Simulation summary

Calculations on a Ga atom (bonded to 4 O at 1.84 to 1.87 Å) in amorphous InGaZnO4 (defect-free, quenched sample 1) with HSE06 on r²SCAN geometries (remark: such values missed their lab check; a learned potential made the glass) yield a quadrupole coupling C_Q of ⁷¹Ga of -8.4 MHz.